1. NH3 adsorbed on bare TiN(100), coverage 0.86 per nm², intact: rev-vdW-DF2 d_min(N_ads-Ti_surf) 2.29 Å